Relaxed structures from a DFT study of Hf on In's site next to interstitial O in In2O3 (Ia-3); on the In site with 6 O at a mean 2.19 Å

They can include metastable forms, forms that only their symmetry keeps from distorting, and reference structures, such as a clean host or a free molecule. Many lattices were held, and may come from another functional. Learned potentials proposed many of the starting structures, and made any amorphous part.

A supercell with the defect (1 Hf, 63 In and 97 O atoms, net moment 1 μB), relaxed in HSE06:
161
Lattice="0 -10.157 -10.157 0 -10.157 10.157 -10.157 0 10.157" pbc="T T T"
In -2.201 -10.148 -7.617
In -0.002 -7.612 -7.272
O -0.98 -11.564 -6.416
O -1.434 -8.801 -6.042
In -2.545 -12.352 -5.081
In -0.021 -10.144 -5.065
O -1.43 -13.894 -4.111
O -3.647 -8.796 -4.076
O -4.121 -11.583 -3.739
O -1.355 -11.133 -3.653
O -0.964 -6.463 -3.682
In -0.007 -12.699 -2.883
In -2.29 -5.015 -2.633
In -2.192 -15.244 -2.541
In -2.909 -10.194 -2.538
In -5.082 -12.717 -2.196
In 0.001 -7.609 -2.171
O -2.92 -6.725 -1.588
O -3.735 -14.284 -1.432
O -6.448 -11.158 -1.427
O -1.404 -9.213 -1.384
O -0.994 -3.734 -1.366
O -0.969 -13.821 -1.344
O -4.17 -8.852 -1.281
O -1.405 -16.582 -0.975
O -3.675 -11.542 -0.964
O -1.111 -6.66 -0.538
Hf -2.619 -7.985 -0.05
In -2.538 -13.059 -0.002
In -7.632 -12.359 -0.01
In -5.126 -10.216 0.022
In -0.007 -10.166 0.008
In -5.032 -5.098 -0.037
In -2.54 -2.875 -0.01
O -3.645 -16.578 0.941
O -1.426 -11.507 0.974
O -6.514 -8.823 0.993
O -3.624 -6.476 1.02
O -1.426 -1.338 0.968
O -0.971 -18.889 1.347
O -4.111 -13.813 1.331
O -1.049 -8.728 1.323
O -4.098 -3.681 1.334
O -1.339 -14.275 1.419
O -6.077 -11.595 1.352
O -8.824 -11.124 1.421
O -3.734 -9.175 1.392
O -6.402 -6.048 1.405
O -1.335 -4.083 1.427
In -0.003 -12.704 2.197
In -5.105 -7.618 2.221
In -0.007 -2.526 2.212
In -2.887 -15.238 2.528
In -2.2 -10.161 2.544
In -2.871 -5.075 2.545
In -7.298 -10.158 2.553
In -5.078 -12.691 2.875
In -0.006 -7.621 2.869
In -5.077 -2.542 2.877
O -6.44 -14.243 3.634
O -3.75 -11.105 3.646
O -4.112 -16.658 3.674
O -1.339 -16.198 3.669
O -9.194 -13.811 3.743
O -0.974 -11.575 3.731
O -8.829 -9.184 3.672
O -6.065 -8.735 3.748
O -4.111 -6.5 3.742
O -1.341 -6.051 3.654
O -6.419 -4.11 3.651
O -3.741 -0.962 3.662
O -3.666 -13.868 4.076
O -6.509 -11.494 4.107
O -1.42 -8.813 4.102
O -8.732 -6.421 4.108
O -3.658 -3.732 4.101
In -5.131 -15.224 5.009
In -5.085 -20.3 5.087
In -2.546 -17.408 5.071
In -7.636 -13.025 5.081
In -2.551 -12.336 5.062
In -5.092 -10.154 5.084
In -7.631 -7.96 5.092
In -2.539 -7.274 5.077
In -10.147 -5.081 5.087
In -5.077 -5.081 5.073
In -0.001 -5.081 5.083
In -7.618 -2.882 5.074
O -1.419 -13.866 6.015
O -3.662 -8.813 6.043
O -6.5 -6.423 6.045
O -6.505 -16.573 6.056
O -8.751 -11.488 6.052
O -3.776 -16.121 6.311
O -6.075 -13.792 6.402
O -4.114 -11.57 6.413
O -9.205 -8.728 6.438
O -0.971 -6.506 6.42
O -6.049 -3.662 6.414
O -6.405 -19.327 6.516
O -8.826 -14.262 6.506
O -1.348 -11.125 6.497
O -6.436 -9.186 6.508
O -3.733 -6.05 6.494
O -8.812 -4.101 6.498
In -4.998 -17.727 7.293
In -0.009 -12.704 7.268
In -5.077 -7.617 7.27
In -7.269 -15.232 7.608
In -7.977 -10.155 7.625
In -2.884 -10.152 7.616
In -7.266 -5.081 7.611
In -5.107 -12.672 7.949
In -10.147 -17.776 7.961
O -8.798 -16.214 8.735
O -3.766 -14.176 8.71
O -6.433 -11.121 8.739
O -1.339 -9.183 8.732
O -8.786 -6.032 8.738
O -6.027 -16.662 8.811
O -9.194 -11.58 8.817
O -4.106 -8.73 8.807
O -6.045 -6.509 8.809
O -9.212 -1.438 8.815
O -8.728 -18.981 9.186
O -6.508 -13.902 9.183
O -3.653 -11.474 9.186
O -8.755 -8.817 9.198
O -6.504 -3.745 9.185
In -2.535 -7.962 10.148
In -5.076 -5.086 10.15
In -7.606 -17.435 10.152
In -10.146 -15.242 10.152
In -7.617 -12.36 10.157
In -5.075 -10.154 10.151
In -0.004 -10.154 10.156
In -7.614 -7.272 10.156
In -10.089 -5.026 10.186
O -8.737 -13.894 11.128
O -6.502 -8.82 11.12
O -8.714 -3.721 11.157
O -9.174 -16.661 11.501
O -6.047 -11.583 11.498
O -9.139 -6.505 11.534
O -8.817 -11.128 11.581
O -3.734 -9.187 11.57
O -6.41 -6.047 11.575
In -5.077 -7.624 12.331
In -7.952 -15.237 12.687
In -7.272 -10.157 12.698
In -7.956 -5.095 12.714
O -8.818 -9.184 13.807
O -9.182 -13.816 13.89
O -6.051 -8.735 13.89
O -6.5 -11.5 14.264
O -8.739 -6.424 14.284
In -10.154 -10.154 15.232
In -7.61 -7.961 15.249
O -8.737 -11.5 16.206
O -9.184 -8.741 16.579
In -7.958 -10.157 17.766
